At the TASK level, interstitial O near the Ge(001)/Al2O3 interface (0.5 Å into the Ge from interface 2, the lower (001) face of Ge against Al2O3, bonded to 3 Ge at charge 0, bonded to 1 Al + 2 Ge at charge -2) (remark: one site in one model; includes a wider rearrangement of the stack; the defect moves or rebonds away from this site; not converged with the cell's size; its depth differs with its charge; the same calculation in HSE06 missed its lab check) shows a 0/-2 trap level above the germanium valence band edge of 0.70 eV.